First-principles data

compound, case, method, remark, result
free-standing (101) slab of tetragonal (P42/nmc) ZrO2 with 5 cation layers, "indices in the a, b, c = 3.6, 3.6, 5.2 Å setting, adsorbate-free", r2SCAN+rVV10, not checked against measurements, "layer-averaged bond length for cation layer 1 (layer 1 outermost, both faces averaged) 2.160 Å; layer-averaged bond length for cation layer 2 (layer 1 outermost, both faces averaged) 2.162 Å; layer-averaged bond length for cation layer 3 (layer 1 outermost, both faces averaged) 2.164 Å"
a free-standing (001) film of 6 cation layers cut from polar orthorhombic (Pca21) HfO2, "polar axis c, 1×2 cell, with 3 × (OH⁻ added on the positive face and H⁺ added on the negative face) per 52 Å² cell", r2SCAN+rVV10, not checked against measurements, layer-averaged bond length for cation layer 1 (layer 1 at the positive polar face) 2.092 Å; layer-averaged bond length for cation layer 2 (layer 1 at the positive polar face) 2.130 Å; layer-averaged bond length for cation layer 3 (layer 1 at the positive polar face) 2.129 Å; layer-averaged bond length for cation layer 4 (layer 1 at the positive polar face) 2.130 Å; layer-averaged bond length for cation layer 5 (layer 1 at the positive polar face) 2.127 Å; layer-averaged bond length for cation layer 6 (layer 1 at the positive polar face) 2.094 Å